Simulation summary

With r2SCAN-D4/SMD//B3LYP-D4, we obtain for the aqueous reaction of water with the ZrO2 model cluster Zr(OH)3-OZr(OH)3 that breaks the Zr–O bond (model with 2 extra explicit waters, bond hydrolysis in pure water) (remark: this method missed its lab check; the change with temperature is unreliable; rough, as its top isn't a saddle; the metal has fewer neighbors than in many solids, so may react far more easily than its film; the metal may hold too few waters; ωB97M-V's barriers on metals are below measured ones; forms with a further bridge, which can be much lower, were left out) a log10 of the per-bond transition state theory rate in s⁻¹ at 80 °C in pure H2O of 6.1 and a log10 of the per-bond transition state theory rate in s⁻¹ at 160 °C in pure H2O of 7.3.
With LAK on r2SCAN geometries, we obtain for an O atom (bonded to 3 In and 1 Ga; 3.03 Å from the defect) at an O vacancy holding two H (charge +2; as one H on metal and a hydroxyl; the missing O was bonded to 2 In and 2 Ga; nearest metals Ga at 1.8 Å, Ga at 1.9 Å, In at 2.7 Å, In at 3.2 Å and Ga at 3.5 Å) in amorphous In-Ga mixed oxide with a molar In-to-Ga ratio of 2:1 (remark: such values missed their lab check; a learned potential made the glass; includes a lasting rearrangement of the glass) a ¹⁷O quadrupole coupling constant (C_Q) of 1.36 MHz.